First-principles data

| crystal | space group | case | method | remark | result | experimental value |
|---|---|---|---|---|---|---|
| Fe4CoPd2Ni intermetallic | I4/mmm | - | DFT-PBEsol | - | shear modulus (Hill average) 89.57 GPa; Young's modulus (Hill average) 234.8 GPa; elastic constant C11 363.8 GPa; elastic constant C12 79.60 GPa; elastic constant C13 169.5 GPa; elastic constant C33 294.9 GPa | - |
| NiZn13 intermetallic | C2/m | - | MACE-MPA-0 (machine-learned potential) | - | shear modulus (Hill average) 27.88 GPa; Young's modulus (Hill average) 74.62 GPa; Poisson's ratio (Hill average) 0.338; longitudinal speed of sound in a polycrystal 3.920 km/s; transverse speed of sound in a polycrystal 1.938 km/s; elastic Debye temperature 265.5 K | - |
| Zr3Ta3In2 intermetallic | I4mm | on the lattice of Ta3Nb3In2 | MACE-MPA-0 (machine-learned potential) | - | shear modulus (Hill average) 46.40 GPa; Young's modulus (Hill average) 129.1 GPa; elastic constant C11 282.6 GPa; elastic constant C12 141.9 GPa; elastic constant C13 168.1 GPa; elastic constant C33 258.2 GPa | - |
| Ti3GeO | Pm-3m | on the lattice of Ti3PbO | SevenNet-0 (machine-learned potential) | - | shear modulus (Hill average) 33.46 GPa; Young's modulus (Hill average) 89.85 GPa; elastic constant C11 138.0 GPa; elastic constant C12 73.84 GPa; elastic constant C44 34.42 GPa; Poisson's ratio (Hill average) 0.343 | - |
| K2AgCl (potassium silver chloride) | Cmcm | - | SevenNet-0 (machine-learned potential) | doubtful: it relaxed to a cell whose proportions differ from the given one's by over 8% | shear modulus (Hill average) 6.05 GPa; Young's modulus (Hill average) 15.21 GPa; Poisson's ratio (Hill average) 0.258; longitudinal speed of sound in a polycrystal 2.756 km/s; transverse speed of sound in a polycrystal 1.574 km/s; elastic Debye temperature 155.3 K | - |
| Sr3Mg3In2Ga intermetallic | P-62m | - | hybrid DFT (HSE06) | - | shear modulus (Hill average) 17.93 GPa; Young's modulus (Hill average) 45.38 GPa; elastic constant C11 49.37 GPa; elastic constant C12 20.61 GPa; elastic constant C13 27.60 GPa; elastic constant C33 40.24 GPa | - |
| Pd5Pt intermetallic | P-62m | - | EAM (force field) | - | shear modulus (Hill average) 56.30 GPa; Young's modulus (Hill average) 153.8 GPa; elastic constant C11 293.4 GPa; elastic constant C12 170.2 GPa; elastic constant C13 127.0 GPa; elastic constant C33 294.8 GPa | - |
| BiSc3O6 (bismuth scandium oxide) | R-3 | - | MACE-MPA-0 (machine-learned potential) | - | shear modulus (Hill average) 61.12 GPa; Young's modulus (Hill average) 157.9 GPa; elastic constant C11 261.8 GPa; elastic constant C12 115.3 GPa; elastic constant C13 62.46 GPa; elastic constant C33 174.9 GPa | - |
| Pd2Ni2In2BiSb | Pm | - | PET-OMat-S (machine-learned potential) | - | shear modulus (Hill average) 24.46 GPa; Young's modulus (Hill average) 67.44 GPa; Poisson's ratio (Hill average) 0.379; longitudinal speed of sound in a polycrystal 3.662 km/s; transverse speed of sound in a polycrystal 1.619 km/s; elastic Debye temperature 201.1 K | - |
| Cs3PSeS2 | Cc | - | PET-MAD-S 1.6 (machine-learned potential) | - | shear modulus (Hill average) 6.47 GPa; Young's modulus (Hill average) 16.58 GPa; highest zone-centre vibration of the computed cell 442.7 cm⁻¹; energy relative to the Cm order with 67% unlike pairs -1.397 meV/atom; Poisson's ratio (Hill average) 0.281; longitudinal speed of sound in a polycrystal 2.366 km/s | - |
| ordered Ta0.25Nb0.75As | Cm | - | MACE-MPA-0 (machine-learned potential) | - | shear modulus (Hill average) 105.4 GPa; Young's modulus (Hill average) 265.8 GPa; Poisson's ratio (Hill average) 0.261; longitudinal speed of sound in a polycrystal 6.010 km/s; transverse speed of sound in a polycrystal 3.418 km/s; elastic Debye temperature 435.9 K | - |
| Sr2MgH6 (strontium magnesium hydride) | P-3m1 | - | DFT (LDA) | - | shear modulus (Hill average) 43.24 GPa; Young's modulus (Hill average) 101.1 GPa; elastic constant C11 106.7 GPa; elastic constant C12 15.30 GPa; elastic constant C13 27.35 GPa | - |
| Pd3Co5 intermetallic | Pmm2 | - | MACE-MPA-0 (machine-learned potential) | - | shear modulus (Hill average) 73.26 GPa; Young's modulus (Hill average) 192.8 GPa; Poisson's ratio (Hill average) 0.316; longitudinal speed of sound in a polycrystal 5.227 km/s; transverse speed of sound in a polycrystal 2.711 km/s; elastic Debye temperature 386.4 K | - |
| titanium dioxide | Fd-3m | - | PBEsol+D3(BJ) | - | shear modulus (Hill average) 16.70 GPa; Young's modulus (Hill average) 47.40 GPa; Poisson's ratio (Hill average) 0.419; longitudinal speed of sound in a polycrystal 8.056 km/s; transverse speed of sound in a polycrystal 3.008 km/s | TiO2 (P42/mnm): shear modulus 111.5 GPa (polycrystal, 298 K, density 4250 kg/m3, read from graph); TiO2 (phase not stated): Poisson's ratio 0.28 (polycrystal, 298 K); TiO2 (rutile, P42/mnm): Young's modulus 283 GPa (ceramic), longitudinal speed of sound 9.21 km/s, transverse speed of sound 5.076 km/s (single crystal, 298 K, Hill average from single-crystal constants, Brillouin scattering) |
| LuWO4 (lutetium tungsten oxide) | C2/c | - | PET-OMat-S (machine-learned potential) | - | shear modulus (Hill average) 74.68 GPa; Young's modulus (Hill average) 193.7 GPa; Poisson's ratio (Hill average) 0.297; longitudinal speed of sound in a polycrystal 5.168 km/s; transverse speed of sound in a polycrystal 2.776 km/s; elastic Debye temperature 402.2 K | - |
| CdBr3 | C2 | - | DFT (r2SCAN) | doubtful: it relaxed to a cell whose proportions differ from the given one's by over 8% | shear modulus (Hill average) 2.99 GPa; Young's modulus (Hill average) 7.68 GPa; Poisson's ratio (Hill average) 0.285; longitudinal speed of sound in a polycrystal 1.546 km/s; transverse speed of sound in a polycrystal 0.848 km/s | - |